{"formula": "AlGaP2", "sg": "P-4m2, tetragonal", "case": "-2% biaxial strain in the (001) plane", "xc": "PBEsol on HSE06 bands with spin–orbit coupling", "orientation-averaged mobility of holes at 300 K [cm²/Vs]": 235.3, "mean μp within the strained plane at T = 300 K [cm²/Vs]": 240.1, "mobility of holes along the normal to the strained plane at T = 300 K [cm²/Vs]": 225.7}
{"formula": "C2SiTi", "sg": "R3m, rhombohedral", "xc": "PBEsol on HSE06 bands with spin–orbit coupling", "orientation-averaged mobility of holes at 300 K [cm²/Vs]": 46.46, "mobility of holes parallel to the basal plane at T = 300 K [cm²/Vs]": 30.75, "hole mobility μh along [001] at 300 K [cm²/Vs]": 77.88, "μp (∥ stress, 300 K) [cm²/Vs]": 30.75, "average μh normal to the stress axis at 300 K [cm²/Vs]": 54.31}
{"formula": "AlBP2", "sg": "P-4m2, tetragonal", "case": "-0.75% biaxial strain in the (110) plane", "xc": "PBEsol on HSE06 bands with spin–orbit coupling", "orientation-averaged mobility of holes at 300 K [cm²/Vs]": 542.4, "mean μp within the strained plane at T = 300 K [cm²/Vs]": 543.2, "mobility of holes along the normal to the strained plane at T = 300 K [cm²/Vs]": 540.8}